Calculated properties

Task: estimate the DFT (r2SCAN) result for intermetallic NiIr5 (space group Cmmm, #65).
Answer: E_form 0.0 eV atom⁻¹

Task: estimate the DFT (r2SCAN) result for intermetallic TiPt7 (space group I4/mmm, #139).
Answer: distance between nearest platinum atoms 2.73 angstrom and closest Ti–Pt contact distance 2.73 angstrom

Task: estimate the r²SCAN+rVV10 result for C16H16F3NO4 (space group P-1, #2).
Answer: formation energy relative to the convex hull 260 meV per atom, E_coh 4.89 eV atom⁻¹ and theoretical density 1.61 g/cm3

Q: What does hybrid DFT (HSE06) give for PbNa2GeBr6 (space group R3, #146)?
A: The calculated band-gap energy is 3.0 eV.